{"formula": "a-In-Zn-O (cation ratio In:Zn = 1:1)", "case": "O atom (neighbours In at 2.15 Å (which has 5 O), In at 2.21 Å (6 O), In at 2.26 Å (6 O), In at 2.45 Å (5 O)), quenched structure 2, no defects, broadening of 1 eV, energy axis shifted so the ZnO peak matches experiment", "xc": "LAK with a full core hole on r2SCAN geometries", "remark": "not checked against measurements; a learned potential made the glass", "O K-edge absorption intensity at the top of peak 1 of 3 (as a cross section) [Mb]": 0.96, "cross section at the 2nd of 3 maxima in the O K-edge NEXAFS [Mb]": 0.91, "σ_abs at the 3rd of 3 O K-edge peaks [Mb]": 0.35}